Y-Ni-Ir compound Y₂Ni₃Ir [#166], (101̄1) surface, NM calculation by DFT (PBEsol) => E_surf 1.9 J/m2
AgInSnSe4 [I-4], (100) surface by r²SCAN+rVV10 => E_surf 0.5 J/m2
indium hafnium sulfide In₂HfS₃ [#11], (201) surface by r²SCAN+rVV10 => E_surf 0.3 J/m2
YRu2SiC [Cmcm], (112) surface by DFT (r2SCAN) => E_surf 1.8 J/m2
BaBrO₂Sb(010) surface [#63] by r²SCAN+rVV10 (remark: may be polar) => E_surf 1.2 J/m2
barium copper tin sulfide BaCu₂SnS₄ [#152], (112̄0) surface by r²SCAN+rVV10 (remark: may be polar) => E_surf 0.7 J/m2
strontium gallium oxide SrGa₄O₇ [#15], (311̄) surface by DFT (r2SCAN) => E_surf 1.1 J/m2
mercury tungsten oxide Hg₂WO₄ [#15], (010) surface by r²SCAN+U => E_surf 0.2 J/m2
GeTe₂(100) surface [#122] by r²SCAN+rVV10 => E_surf 0.4 J/m2
silver cadmium indium sulfide AgCd₂InS₄ [#31], (110) surface by DFT (r2SCAN) => E_surf 0.3 J/m2
CuGaSSe(101) surface [#25] by DFT (r2SCAN) (remark: may be polar) => E_surf 0.6 J/m2
hafnium chromium boride HfCrB₄ [#65], (021) surface by DFT (PBEsol) => E_surf 3.1 J/m2